Calculations on an O atom (bonded to 2 Ga and 1 Zn; 3.77 Å from the defect) at interstitial H (charge -1; as a hydroxyl; nearest metals Ga at 2.4 Å, Zn at 2.5 Å, Ga at 2.6 Å, Zn at 2.6 Å and Zn at 3.0 Å) in amorphous InGaZnO4 of low density (5.24 g/cm³) with LAK on r²SCAN geometries (remark: such values missed their lab check; a learned potential made the glass; metals trap two of the electrons, and in HSE06 such forms are almost never as stable as charge +1; includes a lasting rearrangement of the glass) yield a ¹⁷O quadrupolar coupling constant C_Q of 5.10 MHz.